Computed values

[PBE0-D3(BJ)//ωB97X-D3(BJ)] gas-phase dissociative ionization e⁻ + HNEt2 → CH3CH2NHCH2⁺ + CH3 + 2 e⁻, parent molecule: diethylamine: thermochemical threshold energy at 0 K = 9.15 eV
[scalar-relativistic r²SCAN] bromine–tantalum neutral-atom pair in isolation, Ta → Br (at rest), vs. E_lab, classical scattering on the repulsive part of V(r), lowest state found (remark: not checked against measurements): nuclear stopping cross section (at 326 eV) = 680 eV Å², nuclear stopping cross section (at 979 eV) = 1300 eV Å², nuclear stopping cross section (at 3265 eV) = 2420 eV Å², nuclear stopping cross section (at 9794 eV) = 4060 eV Å²
[HSE06 on r²SCAN geometries] amorphous indium-gallium oxide (1:1 In:Ga), Ga atom (neighbours O at 1.81, 1.82 and 1.83 Å; nearest metal Ga at 2.71 Å; 1.75 Å from the defect) at an O vacancy (charge +1; the missing O was bonded to 1 In and 2 Ga; nearest metals Ga at 1.7 Å, Ga at 1.7 Å, In at 2.6 Å, In at 3.6 Å and In at 3.9 Å) (remark: a learned potential made the glass; this form is never the stable one in HSE06): net s spin on the atom (in its PAW sphere) = 0.034 electrons, net p spin on the atom (in its PAW sphere) = 0.075 electrons, net d spin on the atom (in its PAW sphere) = 0.018 electrons
[LAK on r²SCAN geometries] low-density a-InGaZnO4 (ρ = 5.53 g/cm³), Zn atom (bonded to 5 O; 3.16 Å from the defect) at an O vacancy (charge 0; the missing O was bonded to 2 In and 1 Ga; nearest metals In at 1.5 Å, Ga at 1.7 Å, In at 2.5 Å, Zn at 3.2 Å and In at 3.5 Å) (remark: such values missed their lab check; a learned potential made the glass; the sign means little, as η is near 1): quadrupole coupling C_Q of ⁶⁷Zn = 18.9 MHz
[r²SCAN+rVV10] Pca2_1 HfO2:(Al,Sc) with 3.12% Al and 3.12% Sc on the cation sublattice and 1.56% charge-compensating V_O on the O sublattice, no applied stress, one quasirandom Hf30AlScO63 supercell, single-domain homogeneous reversal, Pbcm-mediated, O crossing from one side of the cation planes to the other: mean travel of the anions relative to the cations = 0.744 Å, effective charge of an anion over its travel = -2.04 e
[HSE06 on r²SCAN geometries] amorphous gallium-zinc oxide (1:1 Ga:Zn), O atom (bonded to 1 Ga and 2 Zn; to 2 Ga and 1 Zn without the defect; 1.66 Å from the defect) at an O vacancy (charge +2; the missing O was bonded to 1 Ga and 2 Zn; nearest metals Ga at 1.8 Å, Zn at 2.1 Å, Zn at 2.2 Å, Ga at 3.2 Å and Zn at 3.5 Å) (remark: such values missed their lab check; a learned potential made the glass): quadrupole coupling C_Q of ¹⁷O = 5.41 MHz
[r²SCAN] hcp Ru (P63/mmc), Ag on Ru's site next to a vacancy of Ru, in the lowest form on its migration path (remark: a rival form or path lies close; the same calculation in PBEsol missed its lab check): lowest principal value of the elastic dipole (positive if it expands the crystal) = -3.0 eV, middle principal value of the elastic dipole (positive if it expands the crystal) = -2.8 eV, highest principal value of the elastic dipole (positive if it expands the crystal) = 0.3 eV
[rev-vdW-DF2//r²SCAN+rVV10] Cl-covered Si(110), reaction H2(g) + Cl* → H* + HCl(g) (exchange with a surface group; the two bonds swap partners) at a surface Si atom, 1.25 nm² cell (remark: not checked against measurements; a higher saddle may lie on the way; includes the strain of a crowded layer): activation barrier (from the adsorbed state) = 1.80 eV, transition-state energy (relative to the separated reactants) = 1.75 eV, reverse barrier (from the adsorbed products) = 1.66 eV
[BEEF-vdW on rescaled rev-vdW-DF2 geometries] tin substituting for a single silicon atom 0.6 Å beneath the nickel-terminated (100) surface of delta-Ni2Si, lattice constants ordered b < a < c, tin displaced from the site upon relaxation (remark: the same calculation in rev-vdW-DF2 missed its lab check on pure metals): segregation energy (from the like site 3.5 Å deep, negative if this site is favored) = -1.36 eV
[r²SCAN+rVV10//rev-vdW-DF2] the reaction MoH(Cp)* → Mo(Cp)* + H* on Si-terminated Mo3Si(110) (remark: the same calculation in rev-vdW-DF2 missed its lab check): activation barrier from the adsorbed reactant = 0.43 eV
[r²SCAN+rVV10//rev-vdW-DF2] the reaction CHNH2* → CHNH* + H* on Ni(111) (remark: not checked against measurements): reaction energy (each species adsorbed separately) = -0.47 eV
[PBEsol at r²SCAN's lattice] gallium(III) nitride, F_i–Al_Ga pair, charge +1, Cs symmetry, local vibrational mode: the 3rd highest of 7, mainly a stretch of N-F (remark: may lie within the host's longitudinal optical band): harmonic wavenumber = 732 cm-1
[ωB97X-D3(BJ)] gaseous Mo(NtBu)2Cl⁺, singlet, cation of: bis(tert-butylimido)chloromolybdenum: Hirshfeld charge on the Mo atom = 0.95 e, Hirshfeld charge on each tert-butylimido ligand = 0.08 e, Hirshfeld charge on the Cl atom = -0.12 e
[r²SCAN+rVV10//rev-vdW-DF2] the reaction SiI3* → SiI2* + I* on Si-terminated C54-TiSi2(111) (remark: not checked against measurements): reaction energy (each species adsorbed separately) = -0.24 eV
[HISS] H interstitial in amorphous In-Ga-Zn-O (In:Ga:Zn = 3:2:1), avg. over sites (remark: a learned potential made the glass; leaves out levels buried in the valence band, so may be too shallow): filled Kohn-Sham level of H relative to the conduction band minimum (charge -1) = -2.74 eV
[PBEsol (partly with r²SCAN force constants) + T-matrix and Boltzmann transport] alpha-Al2O3 (R-3c), interstitial H, charge +1, no free-carrier scattering, averaged over directions (remark: the same calculation in r2SCAN missed its lab check on dopants that give free carriers; the defect's scattering is probably a little low): lattice thermal conductivity at 300 K (1e17 defects/cm³) = 36.5 W/(m K), lattice thermal conductivity at 300 K (1e18 defects/cm³) = 36.4 W/(m K), lattice thermal conductivity at 300 K (1e19 defects/cm³) = 36.1 W/(m K), lattice thermal conductivity at 300 K (1e20 defects/cm³) = 33.7 W/(m K), lattice thermal conductivity at 300 K (1e21 defects/cm³) = 24.1 W/(m K)